Calculations on an ordered monolayer of the phosphonic acid C12H24F3O3P (R-PO(OH)2 → RPO3H* + H*, R = 12,12,12-trifluorododecyl, H* on a surface anion) on clean α-Al2O3(0001) surface (areal density 3.83 nm⁻², 3-molecule supercell) with rev-vdW-DF2 (remark: not checked against measurements; includes a rearrangement of the surface) yield a reaction energy per molecule (from the uncoated surface and the gas, negative if favourable) of -4.40 eV and a reaction energy per area (from the uncoated surface and the gas, negative if favourable) of -16.9 eV/nm².
With HSE06 on r2SCAN geometries, we obtain for an O atom (bonded to 4 Zn at 1.92 to 2.21 Å) in amorphous InGaZnO4 generated with a cooling rate of 270 K/ps (quenched structure 2, no defects) (remark: such values missed their lab check; a learned potential made the glass) a quadrupole coupling C_Q of ¹⁷O of -2.93 MHz.
With ωB97M-V//PBE0-D3(BJ), we obtain for the gas-phase reaction Pt(OAc)2 → Pt(OAc) + OAc (remark: not checked against measurements) a bond dissociation enthalpy at 298 K of 457.2 kJ/mol, a Gibbs energy of reaction at 298 K and 1 bar of 390 kJ/mol, a Gibbs energy of reaction at 500 K and 1 bar of 344 kJ/mol and a Gibbs energy of reaction at 700 K and 1 bar of 299 kJ/mol.
With PBEsol on rescaled r2SCAN geometries, we obtain for N_i in cubic Rh in Fm-3m (NH3/H2 atmosphere at 1 bar per gas, in the absence of compound formation) (remark: the same calculation in r2SCAN missed its lab check on heats of solution) a log10 of the solubility in N atoms per host atom (100 °C) of -31.7, a log10 of the solubility in N atoms per host atom (400 °C) of -17.0 and a log10 of the solubility in N atoms per host atom (800 °C) of -9.9.
Calculations on vanadium on Mo's site beside a vacancy of Se in free-standing monolayer 2H-MoSe2 with dielectric-dependent range-separated hybrid r2SCAN (remark: the defect holds the carrier little better than the perfect sheet does; such values missed their lab check) yield a transition level above valence band (-1/-2) of 2.47 eV, a transition level below conduction band (-1/-2) of -0.04 eV and a transition level relative to the vacuum level (-1/-2) of -3.51 eV.
Calculations on the etch step (*Ge)2(*GeCl)SiCl → the surface without it + SiCl2(g) (SiCl2 leaving, with its neighbour's Cl; Ge in place of three of the site's Si neighbours) on Si(100) 2×1 with both atoms of every dimer bearing one Cl (1.18 nm² supercell) with r2SCAN+rVV10 (remark: this method missed its lab check on desorption; for the first to leave a perfect terrace) yield a reaction energy (to the separated products) of 4.34 eV and a desorption energy of the gaseous product of 0.59 eV.
With HSE06 hybrid DFT, we obtain for interstitial Mn in wurtzite AlN in P63mc (remark: a lower state may be missing; this method missed its lab check on levels) an emission width at 300 K (hole capture at charge -1) of 0.59 eV.
Calculations on the O_i-O_i complex in 4H-SiC (4H polytype, charge -1, spin 1/2, about C1 symmetry, nucleus: C with 4 Si at 1.87 to 1.92 Å, 4.56 Å from the atom with the most spin) with r2SCAN on HSE06 geometries (remark: this charge is never the stable one) yield a net spin on the atom (in its Voronoi cell) of 0.064 electrons.
Calculations on the gas-phase ion-pair formation e⁻ + W(vinyl)F5 → WF5⁻ + C2H3⁺ + e⁻ with r2SCAN-D4//ωB97X-D3(BJ) (remark: not checked against measurements) yield a thermochemical threshold energy at 0 K of 9.18 eV.
Calculations on the surface step AlH(CH3)2Cl* + Rh(PF3)2* → Al(CH3)2Cl* + RhH(PF3)2* on the Al/Rh-terminated (110) face of RhAl with harmonic transition-state theory on RPBE//rev-vdW-DF2 (remark: a bond is so stretched that an adsorbate may be little more than its pieces; the barrier may be far too high, as the path may not begin at the reactant's lowest pose; only an estimate, as no saddle converged) yield a log10 of the forward rate constant in s⁻¹ (200 °C, per site at unit coverages) of -7.3, a log10 of the forward rate constant in s⁻¹ (300 °C, per site at unit coverages) of -4.0 and a log10 of the forward rate constant in s⁻¹ (400 °C, per site at unit coverages) of -1.7.
With r2SCAN meta-GGA, we obtain for H_i in rhombohedral AlLaO3 in R-3c (charge +1, C1 symmetry, local vibrational mode: the highest of 3, mainly a stretch of O-H) a share of the mode's kinetic energy (on the defect's H) of 0.94, a share of the mode's kinetic energy (on an O 0.98 Å from the defect's H) of 0.06 and an angle of the motion from the c axis (for the defect's H) of 44 degrees.
Calculations on the reaction RuO4 → RuO3* + O* at a full inhibitor layer of benzenethiol (bound by PhSH → C6H5S* + ½ H2; 2.8 per nm²), less one molecule per cell, on TiN(100) (clean surface) (1.78 nm² surface unit cell, gas-phase pressure of 10 Pa) with transition-state theory on rev-vdW-DF2//r2SCAN+rVV10 (remark: not checked against measurements; from a constrained structure, not a true saddle; other bonds change too; the inhibitors move aside, over an unknown barrier; with estimated vibrations) yield a log10 of the reverse rate constant in s⁻¹ (250 °C) of 8.6.